We ran HSE06//r²SCAN+rVV10 on GaN(0001), with OH on three in four of the top Ga atoms and H2O on the rest, after adsorbing 7.6 HF per nm² (1.05 nm² cell) (remark: a rebuilt layer, which a real surface needn't reach; the polar slab has an unscreened field; the starting surface has a lower form) and found that its E_VBM − E_vac for the upper half of the slab is -8.07 eV and its vacuum-referenced CBM projected on the upper half of the slab is -3.73 eV.
We ran r²SCAN+rVV10 on initially bare amorphous Al2O3, after replacing 2.7 O per nm² by 2 Cl each (1.11 nm² cell) (remark: a rebuilt layer, which a real surface needn't reach; one patch of a glass that a learned potential made) and found that its E_VBM − E_vac for the upper half of the slab is -7.89 eV and its vacuum-referenced CBM projected on the upper half of the slab is -3.56 eV.